{"formula": "V7Sn", "sg": "I4/mmm", "xc": "r2SCAN", "softest optical mode frequency at q = 0 (negative if unstable) [cm^-1]": 117.6}
{"formula": "B2Mn6Si", "sg": "Immm", "case": "(100)-plane biaxial strain: -2.4%", "xc": "PBEsol", "average DOS within approximately ±0.4 eV of the Fermi level [states/eV per atom]": 1.070, "energy difference ΔE with respect to the unstrained lattice [meV atom⁻¹]": 19.09, "average in-plane normal stress (+ tensile, − compressive) [GPa]": -13.67}